Computed values

first intermediate in the aqueous cleavage of the Si-N bond of Si(NH2)3-N(SiH3)2 (a cluster model of silicon nitride) by acetic acid, 3 further explicit waters, etchant at 1 mol/L, associative path; at this point: adduct by ωB97M-V/SMD//B3LYP-D4 → Wiberg bond order between the central Si and the leaving N 0.66, central Si atomic charge (IAO) 1.70 e, IAO charge on the leaving N -1.34 e, Wiberg bond order of the new Si–O bond 0.46
intermetallic NiAl in Pm-3m, substitutional tungsten on the aluminum site by RPBE on r2SCAN geometries (remark: not checked against measurements) → dissolution energy of W with elemental bulk W and Al as reference states 2.24 eV
HiPr-amd adsorbed on Ni/Si-terminated NiSi(111), HiPr-amd: N,N'-diisopropylacetamidine by rev-vdW-DF2 (remark: this method missed its lab check on binding energies) → ΔG_ads (harmonic approximation, 200 °C, 10 Pa) -0.68 eV, ΔG_ads (harmonic approximation, 300 °C, 10 Pa) -0.34 eV, ΔG_ads (harmonic approximation, 400 °C, 10 Pa) -0.01 eV
gaseous NbOBr2, name: dibromooxoniobium by ωB97M-V//ωB97X-D3(BJ) → ΔE_relax (cation, neutral geometry → cation geometry) -0.38 eV, anion relaxation energy (E_relaxed − E_neutral geometry) -0.28 eV
amorphous SiO2 surface at a coverage of 4.1 Si-CH3 groups per nm², O atom (in C5H10O2; bonded to H and C) of reacted tBuCOOH (turned into C6H13O2 (with CH3 from the slab, on Si)), surface concentration Γ = 0.69 nm⁻² by r2SCAN on r2SCAN+rVV10 geometries (remark: one small patch, and a learned potential made the glass; other products may be lower) → ground-state QTAIM charge of O -1.23 e, q_Bader(O) with the core hole (hole charge included) -0.75 e, gain in QTAIM electron population of the adsorbate due to the core hole (exaggerates the charge transfer) 0.23
gaseous SiCl2(NH2)⁺, singlet, cation of: amidodichlorosilicon by ωB97X-D3(BJ) → Hirshfeld atomic charge of Si 0.66 e, Hirshfeld partial charge on each chlorine atom 0.10 e, Hirshfeld fragment charge of the amide (NH2) ligand 0.14 e
gaseous GeFBr3, name: tribromofluorogermane by ωB97M-V//ωB97X-D3(BJ) → Br 4p weight in the excess-electron MO of the relaxed anion 57 %, Ge 4s weight in the excess-electron MO of the relaxed anion 30 %, Ge 4p weight in the excess-electron MO of the relaxed anion 8 %, r_rms (added-electron orbital, anion at its optimized geometry) 2.5 angstrom
second intermediate in the aqueous cleavage of the Si-Si bond of Si(SiH3)2(OH)-SiH3 (a cluster model of silicon) by OH⁻, 3 further explicit waters, etchant at 1 mol/L, associative path; at this point: with the bond broken and a new group on the center by ωB97M-V/SMD//B3LYP-D4 → central Si atomic charge (IAO) 1.06 e, IAO charge on the leaving Si -0.24 e
Ru(0001) with one fcc-bound H atom per top-layer Ru atom, C atom (bonded to 3 H and C; one of 2 alike) of intact adsorbed 3-hexyne, surface concentration Γ = 0.99 nm⁻² by r2SCAN ΔSCF on r2SCAN+rVV10 geometries (remark: its lab check passed, but had no case like this; at best metastable, as a reacted form is lower; a bond of the surface opens) → BE(C 1s) relative to the Fermi edge with single-line experimental calibration 284.60 eV
initially bare CoSi2(111), ending in a Si-Co-Si trilayer, after adsorbing 0.9 F per nm², 1.10 nm² cell by r2SCAN+rVV10 → number of broken back bonds per cell 0.0
vanadium boride V3B2 in P4/mbm by r2SCAN meta-GGA (remark: not checked against measurements) → V s-orbital share of the PDOS at EF 2 %, V p contribution to the projected density of states at the Fermi level 4 %, V d-state weight in the summed PDOS at EF 86 %, B p contribution to the projected density of states at the Fermi level 7 %
H at a subsurface interstitial site of Cu(110), H coverage of 1.8 atoms/nm², most favorable site 2.15 to 4.3 Å beneath the surface by rev-vdW-DF2 → lowest of the three vibrational frequencies of H (host atoms fixed) 692 cm^-1, vibrational wavenumber of H in the frozen host (intermediate mode of three) 697 cm^-1, H local vibrational mode (LVM) frequency, highest of three, host frozen 720 cm^-1
reaction of Si(NH2)(OSiH3)2(NHSiH3) with H2O in water to give SiH3(NH2) and Si(OH)(NH2)(OSiH3)2, 1 molar in pure water, molecules treated as undissociated, explicit solvent omitted by PBE0-D3(BJ)/SMD//B3LYP-D4 (remark: checked against only a few measurements) → change in Gibbs energy on reaction at 25 °C -29.7 kJ/mol
interstitial Ru in a-SiCN:H with 39 at.% H, charge q = +3, EF − E_VBM = Eg/2, mean of the per-cell minimum-energy sites by r2SCAN meta-GGA (remark: not checked against measurements; the glass is a bond-switching model; charge or spin leaves the guest in some cells; an electronic state is unsure; the glass settled further in some cells) → E_sol (ref. bulk Ru) 7.88 eV, solution energy (atomic Ru reference) 1.61 eV
the reaction cyclo[CCHCHCHCH]* + O* → cyclo[CCCHCHCH]* + OH* on Mo(111) by RPBE//rev-vdW-DF2 → activation energy relative to the separately adsorbed reactants 1.01 eV
amorphous InGaZnO4 of low density (4.75 g/cm³), O atom (bonded to 4 Zn; 3.66 Å from the defect) at interstitial H (charge -1; as a hydroxyl; nearest metals Zn at 2.3 Å, Ga at 2.3 Å, In at 2.6 Å, In at 2.8 Å and In at 2.8 Å) by HSE06 on r2SCAN geometries (remark: such values missed their lab check; a learned potential made the glass; it may ionize in a larger cell; metals trap two of the electrons, and in HSE06 such forms are almost never as stable as charge +1; includes a lasting rearrangement of the glass) → nuclear quadrupole coupling constant C_Q of ¹⁷O -2.53 MHz
slab model of the antipolar orthorhombic Pbca ZrO2 (201) surface (free-standing, 5 cation layers), hkl relative to a 10.1 Å × 5.3 Å × 5.1 Å cell, unpassivated by r2SCAN on r2SCAN+rVV10 geometries (remark: not checked against measurements) → energy of the parent bulk crystal relative to the bulk monoclinic (P21/c) phase 39.8 meV per cation
organosilicate glass (SiCOH) with two methyl groups to three Si (modelled as Si27C18O45H54), reaction Si-O + HCl → Si-Cl + H-O of one molecule with one Si-O bond, at one 1.62 Å bond picked as typical, with the attacked Si bonded to 4 O, and the leaving O to 2 Si at an angle of 139° to the bond by r2SCAN+rVV10 (remark: the glass is a bond-switching model) → calculated band gap at Γ of the host cell before the molecule is added 6.23 eV, calculated Γ-point band gap of the supercell in the pre-reaction complex 6.24 eV, calculated band gap Eg at Γ for the transition structure 5.59 eV, calculated Eg(Γ) of the product cell 6.16 eV
a-Al2O3 slab with 7.2 surface OH per nm², reaction [C6H6N]* + MoOF4 → F* + [C6H6N]MoOF3 at a full inhibitor layer of aniline (bound by aniline + OH* → C6H6N* + H2O; 4.5 per nm²), less one molecule per cell,, 1.11 nm² supercell, gas pressure 10 Pa by transition-state theory on HSE06-D3(BJ)//r2SCAN+rVV10 (remark: not checked against measurements; from a constrained structure, not a true saddle; one patch of a glass that a learned potential made; the slab has a lower form; with estimated vibrations) → log10 of the reactive sticking coefficient at 400 °C -5.3
LaI in P63/mmc by PBEsol + Boltzmann transport with electron-phonon scattering (remark: the same calculation in r2SCAN missed its lab check on Hall coefficients for a constant mean free path; the structure isn't fully relaxed; without dispersion, so weakly bound layers or chains may lie too far apart; so anisotropic that a polycrystal's value can lie far from the mean) → ordinary RH at 295 K (H ∥ a, low-field limit, negative if electron-like) -8.12 ×10⁻¹⁰ m³/C, 295 K low-field ordinary Hall coefficient (B along c, electrons negative, holes positive) -13.4 ×10⁻¹⁰ m³/C, directionally averaged low-field Hall coefficient R0 at T = 295 K -9.88 ×10⁻¹⁰ m³/C, phonon-limited Hall mobility at 295 K from direction-averaged transport coefficients 38 cm²/Vs
polar orthorhombic (Pca21) Hf0.5Zr0.5O2 with Ti on 9.38% of the cation sites, stress-free, one quasi-random Zr15Hf14Ti3O64 cell, uniform polarization reversal through the tetragonal structure by r2SCAN+rVV10 → VTS per cation 33.44 Å^3, calculated band gap (at the transition state) 3.60 eV
monoclinic Ga2O3, substitutional tantalum on the gallium site, lowest-energy structure taken separately for each charge by HSE06 hybrid DFT (remark: the supercell may bias an open shell's anisotropy; not checked against measurements) → algebraically smallest eigenvalue of Pij, the elastic dipole tensor, in the +1 charge state with EF at the valence-band edge (positive if the crystal expands) 5.5 eV, middle eigenvalue of the elastic dipole tensor, charge state +1, EF at the valence band maximum (positive for lattice expansion) 6.1 eV, largest principal value of the elastic dipole tensor in charge state +1 with the Fermi level at the VBM (positive for lattice expansion) 11.0 eV
gas-phase reaction Co(acac)2 + H2 → CoH(acac) + Hacac, acac: acetylacetonato by PBE0-D3(BJ) (remark: not checked against measurements) → ΔH_298K for the reaction 171.3 kJ/mol, entropy of reaction, ΔS_rxn (T = 298 K, P = 1 bar) 90 J/(mol K)
the reaction Al(N(CH3)2)Br2* → Al(N(CH3)2)Br* + Br* on Al-terminated Al3Ti(110) by r2SCAN+rVV10//rev-vdW-DF2 (remark: the same calculation in rev-vdW-DF2 missed its lab check) → forward barrier Ea,fwd, referenced to the adsorbed reactant 0.18 eV, ETS relative to the gas-phase reactant -2.50 eV
first-layer C_Si antisite with one dangling bond and three C nearest neighbors close to the SiO2 interface on the polar surfaces of 4H-SiC (model 4), 0.9 Å into the 4H-SiC from interface 1, the Si face, (0001), of 4H-SiC against SiO2, total charge 0, reaction: C-H → bare C + H in a nearby bond by HISS + transition-state theory with a kT/h prefactor (remark: one path at one site in one model; the same calculation in HSE06 missed its lab check) → lg(kf/s⁻¹), ZPE-corrected, at 125 °C -48.3, lg(kf/s⁻¹), ZPE-corrected, at 400 °C -23.0
isolated H⁰–Cu⁰ atom pair, lowest of the calculated electronic states by scalar-relativistic r2SCAN → highest occupied molecular orbital energy at a separation of 0.6 Å -6.23 eV, highest occupied molecular orbital energy at a separation of 0.7 Å -6.18 eV, highest occupied molecular orbital energy at a separation of 0.8 Å -6.10 eV, highest occupied molecular orbital energy at a separation of 0.9 Å -6.00 eV, highest occupied molecular orbital energy at a separation of 1 Å -5.89 eV, highest occupied molecular orbital energy at a separation of 1.1 Å -5.78 eV
β-ZrF4(100) with one additional formula unit of ZrF4, ligand transfer F* + Hhfac → hfac* + HF, which hands hfac to the added Zr atom (originally bonded to 6 F), periodic surface cell, 1.54 nm² in area by ωB97M-V//r2SCAN+rVV10 (remark: r2SCAN+rVV10 missed its lab check on barriers; a lower path may exist; includes a rearrangement after desorption; the saddle may be that of another motion) → overall activation barrier including product desorption (maximum energy increase from any state to a subsequent one) 0.95 eV
In-Ga-Zn oxide (amorphous, 3:1:2 metal atomic ratio), O atom (bonded to 3 In and 1 Zn at 2.14 to 2.21 Å), quenched structure 1, no defects by HSE06 on r2SCAN geometries (remark: such values missed their lab check; a learned potential made the glass) → nuclear quadrupole coupling constant C_Q of ¹⁷O 3.69 MHz
unmodified (-111) face of monoclinic-phase HfO2, reaction Hf(hfac)4* + 4 H* (on O) → Hf vacancy holding 4 H + Hf(hfac)4(g) at a top Hf atom (originally bonded to 6 O), periodic surface cell, 1.31 nm² in area by ωB97M-V//r2SCAN+rVV10 (remark: not checked against measurements; a state may be metastable; crowded by its periodic images) → E_des of the etch product 3.85 eV
TiOsGe in Ima2, r2SCAN structure, axes c < a < b by PBEsol + Boltzmann transport with a constant mean free path (remark: not checked against measurements) → orbital contribution to the transverse MR ratio (3-axis avg., B·λ = 100 T·nm) 1.8 %, orbital contribution to the transverse MR ratio (3-axis avg., B·λ = 1000 T·nm) 56 %, orbital Δρ∥/ρ0 averaged over three axes at Bℓ = 100 T·nm 0.48 %, orbital Δρ∥/ρ0 averaged over three axes at Bℓ = 1000 T·nm 11 %
rock salt AlN with Mg on 25% of the cation sites and Ta on 12.5% of the cation sites, stress-free, one quasi-random Al30Mg12Ta6N48 cell by DFT (PBEsol) (remark: not checked against measurements) → a-axis lattice parameter 4.176 angstrom
gaseous ZnH(NHtBu), name: (tert-butylamido)hydridozinc by ωB97M-V//ωB97X-D3(BJ) (remark: not checked against measurements; the ion is at best metastable) → EA_ad -0.33 eV, vertical photodetachment energy of the anion 0.46 eV